Simulation summary

According to r2SCAN+rVV10, the reaction HCl(g) → Cl* + H* (dissociative adsorption) at two atoms of one trimer (bare As and bare As) on clean InAs(111)B(2×2) slab (1.92 nm² surface cell) (remark: not checked against measurements) has a reactant adsorption energy (negative if bound) of -0.29 eV, a reaction energy relative to the separated reactants of 0.94 eV and an energy of the product at the best site found, relative to the separated reactants of 0.94 eV.
According to HSE06 hybrid DFT, a Tc-for-Zr substitution (Tc_Zr) in monoclinic zirconia (space group #14) (charge -1, spin 1, about C1 symmetry, nucleus: Zr with 7 O at 2.05 to 2.27 Å, 3.18 Å from the atom with the most spin) (remark: hardly checked against measurements for such a metal; the isotropic part lacks core polarization) has a ⁹¹Zr dipolar hyperfine term T (A∥ = a_iso + 2T) of -0.40 MHz.
According to LAK on r2SCAN geometries, a Zn atom (bonded to 4 O; 3.02 Å from the defect) at an O vacancy (charge 0; the missing O was bonded to 3 Ga; nearest metals Ga at 1.6 Å, Ga at 1.7 Å, Ga at 2.4 Å, Zn at 3.0 Å and Zn at 3.4 Å) in gallium zinc oxide (amorphous, 1 Ga per 1 Zn) (remark: such values missed their lab check; a learned potential made the glass) has a ⁶⁷Zn C_Q of 20.0 MHz.
According to HSE06 hybrid DFT, Na on Mg's site next to a vacancy of Mg in MgO (space group Fm-3m) (charge +1, spin 2, about C2v symmetry, nucleus: Na with 6 O at 2.21 to 2.25 Å, part of the defect, 2.25 Å from the atom with the most spin) (remark: the isotropic part lacks core polarization) has a ²³Na HFC principal value Ai (smallest in magnitude) of -1.20 MHz, an intermediate-magnitude principal value of the ²³Na hyperfine tensor of -1.79 MHz and a ²³Na HFC principal value Ai (largest in magnitude) of -2.62 MHz.